compound & symmetry & system & functional & remark & enthalpy of formation [eV per atom] \\
\hline
As$_{2}$S$_{3}$ & P-1 & sheet, 1-layer & PBE+D2 & doubtful: it includes the strain energy of another functional's geometry & -0.1 \\